Crystal & Symmetry & Case & Theory & Remark & Result \\
\hline
bare RuAl (110) substrate & - & surface Ru atom (bonded to 6 Al and 4 Ru, and to 2 C and Ru of the adsorbate; 0.3 Å above the adsorbate-free surface's top heavy atom) beside reacted RuCp2 (split into C10H9Ru (on Al and Ru) and H (on Ru)), adsorbed at a surface density of 1.00 × 10¹⁴ per cm² & RPBE ΔSCF on r²SCAN+rVV10 geometries & its lab check passed, but had no case like this; other products may be lower & ruthenium 3d5/2 core-electron binding energy shift (ΔCEBE) from the same level in the substrate 0.44 eV \\
bare W(110) surface & - & inhibitor layer of trimethoxy(propyl)silane (bound by Si(nPr)(OMe)3 → SiC5H13O2* + CH2O* + ½ H2), A = 1.48 nm² per cell & optB88-vdW//r²SCAN+rVV10 & r2SCAN+rVV10 missed its lab check on layers' densities and losses; its electronic state is in doubt & stepwise reaction energy per added molecule for a coverage increase from 1.3 to 2 molecules/nm² -1.05 eV; stepwise reaction energy per added molecule for a coverage increase from 2 to 2.7 molecules/nm² 0.98 eV \\
beta-silicon nitride & - & silicon-site zirconium, neutral defects, 1 × 10²⁰ cm⁻³, directionally averaged & r²SCAN + T-matrix and Boltzmann transport & this method missed its lab check; may not be converged in the phonon mesh; this method makes the pure crystal's conductivity far too high & defect-induced thermal resistivity at 300 K 9.9 m K/kW \\
gaseous W(CO)4(NH3) & - & name: amminetetracarbonyltungsten & ωB97M-V//ωB97X-D3(BJ) & - & C 2p character of the added electron's orbital in the geometry-optimised anion 41 %; W 5d character of the added electron's orbital in the geometry-optimised anion 23 %; O 2p character of the added electron's orbital in the geometry-optimised anion 16 %; W 6s character of the added electron's orbital in the geometry-optimised anion 5 %; proportion of the added electron's orbital lying outside the occupied shells of the free atoms at the optimized anion geometry 11 %; excess-electron orbital RMS radius (optimised anion) 2.2 angstrom \\
fifth transition state in the aqueous cleavage of the Ta-O bond of TaO(OH)2-OTaO(OH)2 (a cluster model of Ta2O5) by H2O2 (keeping its O-O bond) & - & 3 further explicit waters, etchant at 1 mol/L, a path on which the metal first binds the new group; at this point: Ta-O breaks & B3LYP-D4/C-PCM & - & length of the Ta–O bond to the leaving group 2.909 angstrom; magnitude of the imaginary frequency ν‡ 92 cm^-1 \\
gaseous MoO2(OSiF(OSiH3)2)Br & - & - & ωB97X-D3(BJ) & - & total dipole moment 1.78 D \\
pristine Mo(110) & - & N atom (bonded to 3 C, and to Mo of the surface) of intact adsorbed NMe3, adsorbed at a surface density of 0.89 × 10¹⁴ per cm² & PBEsol ΔSCF on r²SCAN+rVV10 geometries & not checked against measurements & core-level N 1s binding-energy shift (relative to N bonded to 3 C in gaseous NMe3, after adding the adsorbate-free surface's work function) 0.28 eV \\
heavily hydrogen-doped ZnO (P63mc, 6.25% of the oxygen replaced, 2.6×10²¹ dopant atoms/cm³) & - & periodically repeated neutral impurity with 3m point symmetry, at the pure host's r2SCAN lattice constants, SOC not included & TASK on r²SCAN geometries & the same calculation in HSE06 missed its lab check; another form is close in energy, and other methods may prefer it & calculated bandgap shift upon doping, measured between the host-like band edges 0.316 eV \\
4H-silicon carbide & P6$_{3}$mc, no. 186 & silicon-site gold, hexagonal Si site, spin moment 2 μB in charge state -1 and 1 μB in charge state -2 & r²SCAN + one-dimensional multiphonon theory with HSE06 coupling & from an extrapolated curve; other routes probably dominate; such values missed their lab check badly, and real capture can be far faster & direct nonradiative multiphonon electron capture cross section at T = 300 K, initial charge state -1 1.9e-19 cm²; direct multiphonon-emission cross section for valence-band hole capture at 300 K, q = -2 3.4e-24 cm² \\
gaseous Si(NMe2)2(OH) & - & name: bis(dimethylamido)(hydroxo)silicon & binary-encounter-Bethe (BEB) theory on Hartree-Fock orbitals with an ωB97M-V threshold & not checked against measurements & maximum total electron ionization cross section σ$_{max}$ 20.0 Å²; electron energy E$_{max}$ at peak ionization cross section 77 eV \\
elementary step CH$_{3}$CH* + * → CH$_{3}$* + CH* on Rh(211) & - & - & harmonic transition-state theory on r²SCAN+rVV10//rev-vdW-DF2 & the same calculation in rev-vdW-DF2 missed its lab check on barriers; the slab's lower magnetic state isn't used & lg(k$_{fwd}$/s⁻¹) at 200 °C 4.3; lg(k$_{fwd}$/s⁻¹) at 300 °C 5.7; lg(k$_{fwd}$/s⁻¹) at 400 °C 6.7; log₁₀(k_−1/s⁻¹), reverse step, per site with θ = 1 for each reacting adsorbate, T = 300 °C 0.0 \\
the reaction SiH2OCH(CH2N(CH3)2)(CH3)* → dmap* + SiH2* on Ni/Si-terminated NiSi(111) & - & dmap: 1-dimethylamino-2-propoxide & optB88-vdW//rev-vdW-DF2 & not checked against measurements & reaction energy at infinite separation of the adsorbed species -0.52 eV \\